Calculated properties

Crystal; Symmetry; Case; Method; Remark; Result
GeF2; P212121; +0.5% biaxial strain in the (100) plane; rev-vdW-DF2; -; "d_max from F to its first coordination shell 1.921 Å; (100) out-of-plane strain -0.542 %"
MnNi3F8; P2/m, #10; (001)-plane biaxial strain: -0.8%; PBEsol; -; "d_max from F to its first coordination shell 2.067 Å; (001) out-of-plane strain 1.146 %"
Sr2CaF6; Immm, #71; (001)-plane biaxial strain: +2.4%; PBEsol; -; "d_max from F to its first coordination shell 3.080 Å; (001) out-of-plane strain -1.975 %"
monoclinic KCrF3; -; (001)-plane biaxial strain: -2.4%; PBE; -; "d_max from F to its first coordination shell 2.009 Å; (001) out-of-plane strain 3.113 %"
AgCuF4; P2_1/c, #14; -; PBE+D3(BJ); doubtful; d_max from F to its first coordination shell 1.868 Å
Pb2Zr2N3F3; Pmmm; at 10 GPa; PBE; -; "d_max from F to its first coordination shell 2.268 Å; relative change in volume ΔV/V0 -7.155 %"
PHF2; P2_12_12_1, #19; (001)-plane biaxial strain: -0.75%; r²SCAN+D3(BJ); -; "d_max from F to its first coordination shell 1.612 Å; (001) out-of-plane strain 0.255 %"
K2TeOF4; Cmcm, #63; pressure: 20 GPa; r²SCAN; -; "d_max from F to its first coordination shell 2.020 Å; relative change in volume ΔV/V0 -27.70 %"
Na3HF2; C2/m, #12; ε_[100] = -1.6%, uniaxial; PBE; -; "d_max from F to its first coordination shell 2.372 Å; average Poisson strain 0.345 %"
Ag2FBr; Amm2, #38; -; PBEsol; doubtful: the cell's symmetry or starting geometry may have kept it from a lower structure; d_max from F to its first coordination shell 2.575 Å
CdZnF4; Cmmm, #65; pressure: 6 GPa; PBEsol; -; "d_max from F to its first coordination shell 2.190 Å; relative change in volume ΔV/V0 -5.221 %"
CsCdF2I; Pmmm, #47; (001)-plane biaxial strain: -0.5%; PBE; -; "d_max from F to its first coordination shell 2.301 Å; (001) out-of-plane strain 0.446 %"
LiCoF4; P21/c; -1% uniaxial strain along [100]; PBE; not the ground state; "d_max from F to its first coordination shell 2.019 Å; average Poisson strain 0.282 %"
orthorhombic NaBF4; -; -; PBEsol; -; d_max from F to its first coordination shell 1.406 Å
VOF3; Pnc2, #30; (100)-plane biaxial strain: -1.5%; PBE+D3(BJ); -; "d_max from F to its first coordination shell 1.913 Å; (100) out-of-plane strain 0.249 %"
Ti2NF2Cl; Pmmm, #47; ε_[010] = -3%, uniaxial; PBEsol; -; "d_max from F to its first coordination shell 1.911 Å; average Poisson strain 0.342 %"
BiVN2F2; Cmmm; -; PBE; -; d_max from F to its first coordination shell 2.111 Å
Ga2HfZrP4F2; Imm2, #44; pressure: 4 GPa; PBEsol; -; "d_max from F to its first coordination shell 2.161 Å; relative change in volume ΔV/V0 -4.307 %"
Ba2Ti2N3F3; Cm, #8; (010)-plane biaxial strain: +2.4%; PBE; -; "d_max from F to its first coordination shell 2.147 Å; (010) out-of-plane strain -0.851 %"
MgPdF4; Cmmm, #65; (010)-plane biaxial strain: -1%; PBE; -; "d_max from F to its first coordination shell 2.201 Å; (010) out-of-plane strain 1.028 %"